Crystal & Symmetry & Method & Result \\
\hline
Cs2TaBr5Cl & I4mm & hybrid DFT (HSE06) & calculated least direct gap 1.34 eV \\
CaZr2TeO8 & Cmmm & hybrid DFT (HSE06) & calculated least direct gap 4.33 eV; calculated band gap with spin-orbit coupling 3.95 eV; calculated least direct gap with spin-orbit coupling 4.33 eV \\
C19H12INO & P21 & r2SCAN+rVV10 & calculated least direct gap 2.72 eV; calculated band gap with spin-orbit coupling 2.70 eV \\
KZnInP2 & C2/m & hybrid DFT (HSE06) & calculated least direct gap 1.65 eV; calculated band gap with spin-orbit coupling 1.63 eV \\
PaUSbN2 & I4mm & hybrid DFT (HSE06) & calculated least direct gap 0.46 eV \\
Cs3NpS4 & Cmmm & hybrid DFT (HSE06) & calculated least direct gap 1.48 eV \\
BaMg2MnTe4 & Cmcm & hybrid DFT (HSE06) & calculated least direct gap 1.79 eV; calculated band gap with spin-orbit coupling 1.65 eV \\
C11H14N2OS & P-1 & r2SCAN+rVV10 & calculated least direct gap 3.44 eV \\